Calculated properties

KCuBr2F (space group P21/m) was studied in r²SCAN+U+rVV10, where its calculated bandgap equals 1.05 eV.
Within DFT-r2SCAN, NiIr4In5 (space group P4/mmm) is found to have a calculated bandgap of 0.00 eV.
CsPmCr2O8 (space group P-3m1) was studied in DFT-HSE06 (remark: 4f levels left out), where its calculated bandgap equals 4.07 eV.
Within DFT-HSE06, CaMgPBr (space group R-3m) is found to have a calculated bandgap of 2.78 eV.
Sr2GeAsN (space group P21/m) was studied in DFT-HSE06, where its calculated bandgap equals 0.58 eV.
Within DFT-HSE06, W3Te4Se2 (space group P3m1) is found to have a calculated bandgap of 0.68 eV.
Sr4Ga3Ge (space group Pmm2) was studied in DFT-r2SCAN, where its calculated bandgap equals 0.00 eV.
LaFeAl (space group C2/m) was studied in DFT-r2SCAN, where its calculated bandgap equals 0.00 eV.
Within DFT-HSE06, Ca6TaO8 (space group Fm-3m) is found to have a calculated bandgap of 0.00 eV.
2H-BaCoO3 was studied in GW (G0W0@HSE06), where its calculated bandgap equals 2.65 eV.
Er2CI2 (space group P-3m1) was studied in DFT-HSE06 (remark: 4f levels left out), where its calculated bandgap equals 1.06 eV.
Within DFT-HSE06, LiInSeS (space group I212121) is found to have a calculated bandgap of 2.91 eV.
Within DFT-HSE06, BiCuS (space group Pnma) is found to have a calculated bandgap of 0.36 eV.
CeS3 (space group P21/m) was studied in DFT-HSE06, where its calculated bandgap equals 1.71 eV.
Within DFT-HSE06, Cs3AmF7 (space group Cm) is found to have a calculated bandgap of 3.53 eV.
Within DFT-HSE06, KEuP4O12 (space group P21/c) is found to have a calculated bandgap of 3.73 eV.